Calculated properties

Crystal & Symmetry & System & Functional & Calculated VBM–CBM gap [eV] \\
\hline
tetragonal Cd3F2Br4 & #139 & +2.4% equibiaxial strain in (001) & HSE06@PBE & 2.84 \\
monoclinic intermetallic AlAg & #12 & -1% equibiaxial strain in (100) & optB88-vdW & 0.00 \\